Lu3Si5 on Si(110) by r2SCAN with HSE06 band edges => electron Schottky barrier 0.750 eV, hole Schottky barrier 0.369 eV
Cu3Au(111) on Si-terminated X1 oxyorthosilicate-type La2SiO5(010) by r2SCAN+rVV10 => interface spacing 1.93 Å
R-3m CdCN2(01-12) on P63mc CdS(10-10) by r2SCAN+rVV10 with HSE06 band edges => VBO (CdCN2 − CdS) 0.251 eV, CBO (CdCN2 − CdS) 1.66 eV
P-3m1 Sc2C(0001) on C2/c Y2SiO5(20-1), fit 2 by r2SCAN+rVV10 => minimum atom–atom distance between film and substrate 2.19 Å, interface dipole Δ 1.74 eV
P4/mmm FePt(100)/I-42d CuGaS2(110) by r2SCAN+rVV10 (remark: this method failed a lab check: work of separation) => work of separation (WoS) 1.71 J/m2
Fm-3m LiH(100)/P-4m2 InGaAs2(112) [zincblende (110)] by r2SCAN+rVV10 => work of separation (WoS) 0.469 J/m2, minimum atom–atom distance between film and substrate 1.71 Å, interface dipole Δ -2.01 eV
PbSn0.5Zr0.5O3/LaIn0.5Sc0.5O3 heterojunction on KTaO3(001) by a dielectric-dependent hybrid+SOC => VBO (PbSn0.5Zr0.5O3 − LaIn0.5Sc0.5O3) 0.511 eV, calculated band gap E_g of PbSn0.5Zr0.5O3 3.10 eV, calculated band gap E_g of LaIn0.5Sc0.5O3 6.54 eV
C2/m BiS2(10-1) on Pm-3m BaSnO3(100) by r2SCAN+rVV10 with HSE06 band edges => VBO (BiS2 − BaSnO3) 1.86 eV, CBO (BiS2 − BaSnO3) 0.697 eV